Compound, Case, Method, Remark, Result
baddeleyite (ZrO2), "substitutional Sn impurity at the Zr site, charge +1, spin 1/2, about C1 symmetry, nucleus: O with 2 Zr at 2.07 to 2.10 Å and 1 Sn at 2.11 Å, 2.71 Å from the atom with the most spin", DD-PBE0 on HSE06 geometries, -, isotropic ¹⁷O HFCC -4.58 MHz; ¹⁷O anisotropic HFCC A_aniso (A∥ = A_iso + 2A_aniso) -7.92 MHz; ¹⁷O quadrupolar coupling constant CQ -1.63 MHz; atomic spin population (Voronoi partitioning) 0.044 electrons
rutile TiO2, "substitutional Mg impurity at the Ti site, charge -1, spin 1/2, about Cs symmetry, nucleus: O with 3 Ti at 1.94 to 1.98 Å, 2.69 Å from the atom with the most spin, mean of 2 alike", HSE06 hybrid DFT, this charge is never the stable one, isotropic ¹⁷O HFCC -3.67 MHz; ¹⁷O anisotropic HFCC A_aniso (A∥ = A_iso + 2A_aniso) -3.83 MHz; ¹⁷O quadrupolar coupling constant CQ 1.81 MHz; ηQ 0.66; atomic spin population (Voronoi partitioning) 0.020 electrons; Ns↑ − Ns↓ in the atom's PAW sphere 0.001 electrons